RPBE on rescaled r2SCAN geometries run on V2AlC (space group P63/mmc), N trapped at a vacancy of Al, N next to 2 Al and 2 V (remark: not checked against measurements) finished: binding energy of interstitial N to the vacancy (positive if they attract, without zero-point energy) = 0.26 eV, binding energy of interstitial N to the vacancy (positive if they attract, with zero-point energy from r2SCAN) = 0.28 eV
r2SCAN+rVV10 on rescaled r2SCAN geometries run on NbAl3 (space group I4/mmm), N trapped at a vacancy of Nb, N next to 5 Al (remark: not checked against measurements) finished: binding energy of interstitial N to the vacancy (positive if they attract, without zero-point energy) = 1.35 eV, binding energy of interstitial N to the vacancy (positive if they attract, with zero-point energy from r2SCAN) = 1.36 eV